DFT results

An In atom (with a share of the trapped electrons; neighbours O at 2.13, 2.13, 2.15 and 2.34 Å; nearest metal In at 2.92 Å; 5.3 Å from the defect) at interstitial H (charge -1; as a hydroxyl; nearest metals Zn at 2.4 Å, Ga at 2.6 Å, In at 2.6 Å, In at 2.9 Å and Zn at 3.2 Å) in amorphous InGaZnO4 was studied in r2SCAN (remark: not checked against measurements; a learned potential made the glass; it may ionize in a larger cell; metals trap two of the electrons, and in HSE06 such forms are almost never as stable as charge +1; includes a lasting rearrangement of the glass; without the cell's charged background, about 0.2 eV higher per unit of positive charge; with the core hole its sign may differ), where its initial-state In 1s binding energy relative to the average for indium in the defect-free film equals 0.47 eV and its initial-state In 1s core-level shift (CLS) from the same atom's binding energy in the pristine structure equals -0.13 eV.